KrF3 (P21/c); r2SCAN+D3(BJ); mean radius of the first coordination shell around the krypton site 1.880 Å